Computed values

formula	space group	case	functional	result
Zn$_{13}$In	#226	-	r2SCAN	σ$_{abs}$/V for a small spherical nanoparticle in water at λ = 400–700 nm 5.5 μm²/μm³; σ$_{abs}$/V for a small spherical nanoparticle in water at λ = 700–1350 nm 1.4 μm²/μm³
ScPt2Sn	Fm-3m	-	r2SCAN	Bader volume averaged over Sc sites 9.9 Å³; Bader volume averaged over Pt sites 22.1 Å³; Bader volume averaged over Sn sites 16.7 Å³
La8RuRh3	C222	-	r2SCAN	bulk resistivity times mean free path along the axis where the product is largest 34.0 ×10⁻¹⁶ Ω m²
PdPS$_{4}$	#2	-	r2SCAN+rVV10	Drude plasma frequency 1.63 eV; RMS Fermi velocity 2.01 ×10⁵ m/s; product of resistivity and mean free path 42.3 ×10⁻¹⁶ Ω m²; ω$_{p}$,min 0.76 eV; ω$_{p}$,max 2.19 eV; product of resistivity and electron mean free path along the most favourable axis 26.8 ×10⁻¹⁶ Ω m²
C16H22F4I2N2	P-1	-	r2SCAN+rVV10	formation energy -0.3 eV per atom
Rb2PdICl3	Amm2	-	HSE06	calculated band gap E$_{g}$ 2.2 eV
C$_{4}$H$_{6}$O$_{2}$S$_{2}$	#2	-	r2SCAN + SOC	SOC-induced valence-band spin splitting 0.00 meV; α (VB spin splitting) 0.00 eV Å; conduction band spin-splitting energy 0.00 meV; conduction-band spin-splitting coefficient α 0.00 eV Å
MgAu2Zn	P4/mmm	-	r2SCAN	density of states at the Fermi energy including spin-orbit interaction 0.25 per eV per atom
PbIn$_{2}$I$_{6}$	#146	-	r2SCAN+rVV10	formation energy -0.6 eV per atom
Ca$_{5}$Rh$_{2}$Sb	#140	121Sb Mössbauer spectroscopy	r2SCAN	δ$_{IS}$ (Sb, rel. to InSb) 1.01 mm/s
Y$_{2}$RuZn$_{2}$	#71	-	r2SCAN	Drude plasma frequency 3.12 eV; RMS Fermi velocity 3.54 ×10⁵ m/s; product of resistivity and mean free path 19.3 ×10⁻¹⁶ Ω m²; ω$_{p}$,min 3.04 eV; ω$_{p}$,max 3.17 eV; product of resistivity and electron mean free path along the most favourable axis 18.0 ×10⁻¹⁶ Ω m²
NiCo$_{2}$RhO$_{6}$	#146	-	r2SCAN+U	saturation magnetisation μ_0M_s 0.36 T; spin polarization at E$_{F}$ 100 %